Computed values

When an unsupported nanowire of diameter 0.83 nm with its axis along [100], made of AlOs (Pm-3m) (Al6Os6 per period, 12 atoms in total) is calculated with r2SCAN meta-GGA (remark: magnetic here, unlike the bulk, perhaps spuriously), the mean change in bond length on relaxing from the ideal cut is 0.2 % and the largest distance between nuclei across the wire is 7.1 Å. We ran r2SCAN meta-GGA on an unsupported nanowire of diameter 0.92 nm with its axis along [110], made of triniobium aluminide (Pm-3n) (Al7Nb21 per period, 28 atoms in total) (remark: magnetic here, unlike the bulk, perhaps spuriously) and found that its mean change in bond length on relaxing from the ideal cut is -2.9 % and its largest distance between nuclei across the wire is 8.4 Å. When a free-standing 0.43 nm diameter [111] nanowire of TaC (Fm-3m) (10 atoms per repeat, as Ta5C5) is calculated with r2SCAN meta-GGA (remark: partly reconstructed from the ideal cut; magnetic here, unlike the bulk, perhaps spuriously), the mean change in bond length on relaxing from the ideal cut is -8.0 % and the largest distance between nuclei across the wire is 3.1 Å. We ran r2SCAN meta-GGA on an unsupported nanowire of diameter 0.43 nm with its axis along [110], made of trimolybdenum silicide (Pm-3n) (Mo5Si2 per period, 7 atoms in total) (remark: magnetic here, unlike the bulk, perhaps spuriously) and found that its mean change in bond length on relaxing from the ideal cut is -5.0 % and its largest distance between nuclei across the wire is 3.5 Å.